Simulation summary

formula, symmetry, method, result
TmMg16Al12 intermetallic, I-43m, r²SCAN, calculated density 2.57 g/cm^3; decomposition energy ΔE_d (compound minus competing phases) 5 meV per atom; electronic density of states at the Fermi level N(E_F) 0.38 per eV per atom
SrTh2Te5 (strontium thorium telluride), I4/mcm, Boltzmann equation in r2SCAN+rVV10, "Wigner coherence term as a fraction of the total lattice thermal conductivity at 300 K (r2SCAN, Boltzmann transport) 25.73 %; lattice thermal conductivity anisotropy κ_max/κ_min at 300 K (dispersion-corrected r2SCAN) 2.59; smallest principal value of the lattice thermal conductivity tensor at 300 K from r²SCAN with van der Waals interactions 0.27 W/m-K; mean relative phonon linewidth at 300 K (dispersion-corrected r2SCAN) 7.0 %; r2SCAN BTE lattice thermal conductivity at 300 K, averaged over x, y and z 0.56 W/m-K"